Within PBE+D3(BJ), ordered WNbSe3.5Te0.5 in Pm is found to have a calculated electronic band gap of 0.00 eV.

Within Tersoff (force field), 3C-SiC in F-43m (+1% biaxial strain in the (111) plane) is found to have an elastic strain energy of 3.752 meV/atom and a mean in-plane stress (negative in compression) of 5.846 GPa.

Within DFT-r2SCAN, ordered W0.5Mo0.5N in Pmm2 (+1.5% uniaxial deformation along [010], cell otherwise fixed) is found to have a lowest zone-center optical phonon frequency (negative if imaginary) of 86.72 cm^-1.

HfVNiSi2 in I-4m2 was studied in SevenNet-l3i5 (machine-learned potential), where its formation energy per atom equals -0.60 eV atom⁻¹.